Computed values

According to DFT-PBE, NbAs2 in C2/m (remark: doubtful: it includes the strain energy of another functional's geometry) has a formation energy of -0.51 eV/atom.
At the r²SCAN+D3(BJ)-ATM level, sulfur-site phosphorus (P_S) in CdHgSSe in Pmm2, no. 25 (1/8 substitution) (remark: doubtful) shows a net spin moment of the cell of 0.250 μB and a largest spin moment on one atom of 0.035 μB.
At the DFT-PBE level, the LaAsO3(001) surface in P21/m, no. 11 (slab thickness = 18.2 Å) shows a calculated smallest direct gap of 2.727 eV.
According to optB88-vdW, TaHfC2 in P-6m2, no. 187 has a density of states within about 0.4 eV of the Fermi level of 0.287 states/eV per atom.